Computed values

When Pd at the Cd position in cubic cadmium sulfide (F4̄3m) (substitution level 1/16) is calculated with HSE06 (remark: doubtful: differences from other cells or methods may come from unequal k-meshes, smearings or other settings), the theoretical widest gap in the density of states around EF is 0.433 eV and the theoretical energy of the lowest unoccupied state relative to the highest occupied state is 0.430 eV. In the lab, undoped CdS (sphalerite, F-43m) shows a band gap of 2.42 eV (298 K).
We ran HSE06 on In₄Al₃PAs₆ (R3m) and found that its theoretical widest gap in the density of states around EF is 1.211 eV and its theoretical energy of the lowest unoccupied state relative to the highest occupied state is 1.211 eV.
When Sr at the Cs position in CsKZnSn (P2₁/m) (substitution level 1/8) is calculated with HSE06, the theoretical widest gap in the density of states around EF is 0.625 eV and the theoretical energy of the lowest unoccupied state relative to the highest occupied state is 0.000 eV.
We ran r2SCAN+D3(BJ)-ATM on S substituting for O (next to 1 Nb) in ZrNbO4F (P2221) (1 in 16) and found that its theoretical widest gap in the density of states around EF is 2.457 eV and its theoretical energy of the lowest unoccupied state relative to the highest occupied state is 2.457 eV.
When a neutral Al-site vacancy (site 4 of 4) in InGaAl₄As₆ (P3m1) (48-atom simulation cell) is calculated with HSE06 (remark: doubtful: the moment doesn't fit the electron count, so bands are partly filled on this k-mesh), the theoretical widest gap in the density of states around EF is 0.557 eV, the theoretical energy of the lowest unoccupied state relative to the highest occupied state is 0.000 eV, the total magnetization of the cell is 2 μB and the largest local magnetic moment (spin contribution) is 0.322 μB.
When Mg3Zn3S4Te2 (P3m1) is calculated with HSEsol, the theoretical widest gap in the density of states around EF is 0.989 eV and the theoretical energy of the lowest unoccupied state relative to the highest occupied state is 0.989 eV.
We ran r2SCAN on Br at the Cl position in LuH₂O₂Cl (Pnma) (substitution level 1/8) and found that its theoretical widest gap in the density of states around EF is 5.168 eV and its theoretical energy of the lowest unoccupied state relative to the highest occupied state is 5.168 eV.
We ran evGW0@r2SCAN on Ba at the Ca position in cotunnite-type calcium fluoride (25% Ba doping) and found that its theoretical widest gap in the density of states around EF is 11.03 eV and its theoretical energy of the lowest unoccupied state relative to the highest occupied state is 11.03 eV. Experimentally, undoped CaF2 (Fm-3m) has a band gap of 12.2 eV.
When a neutral N-site vacancy in Al₂NP (Pmn2₁) (32-atom simulation cell) is calculated with HSE06, the theoretical widest gap in the density of states around EF is 0.325 eV, the theoretical energy of the lowest unoccupied state relative to the highest occupied state is 0.325 eV, the total magnetization of the cell is 1 μB and the largest local magnetic moment (spin contribution) is 0.056 μB.
We ran HSE06+D3 on a neutral O-site vacancy in lithium hydroxide (P4/nmm) (24-atom simulation cell) and found that its theoretical widest gap in the density of states around EF is 5.757 eV and its theoretical energy of the lowest unoccupied state relative to the highest occupied state is 5.757 eV.
When Cs₂PbZn₂S₄ (C2/m) is calculated with r2SCAN+rVV10, the theoretical widest gap in the density of states around EF is 1.867 eV and the theoretical energy of the lowest unoccupied state relative to the highest occupied state is 1.867 eV.
When Rb₄K₂Fe₂O₅ (Cm) is calculated with DSH, the theoretical widest gap in the density of states around EF is 3.416 eV, the theoretical energy of the lowest unoccupied state relative to the highest occupied state is 3.416 eV and the largest local magnetic moment (spin contribution) is 3.726 μB.
We ran r2SCAN on V substituting for Zn (site 2 of 3) in Zn3Mo2O9 (P21/m) (1 in 6) and found that its theoretical widest gap in the density of states around EF is 2.014 eV and its theoretical energy of the lowest unoccupied state relative to the highest occupied state is 0.734 eV.
When W at the Ta position in K₄Ta₃NbO₁₂ (Im3̄m) (substitution level 1/6) is calculated with PBEsol, the theoretical widest gap in the density of states around EF is 1.578 eV and the theoretical energy of the lowest unoccupied state relative to the highest occupied state is 0.000 eV.
We ran r2SCAN on cubic lanthanum oxide and found that its theoretical widest gap in the density of states around EF is 3.900 eV and its theoretical energy of the lowest unoccupied state relative to the highest occupied state is 3.900 eV. Experiment gives La2O3 (C-form, Ia-3) an optical gap of 5.6 eV (film, onset of strong absorption, UV absorption edge).
When Tl at the Zn position in ZnGaAlS₄ (I4̄) (substitution level 1/5) is calculated with HSE06, the theoretical widest gap in the density of states around EF is 1.681 eV, the theoretical energy of the lowest unoccupied state relative to the highest occupied state is 0.791 eV, the total magnetization of the cell is 1 μB and the largest local magnetic moment (spin contribution) is 0.231 μB.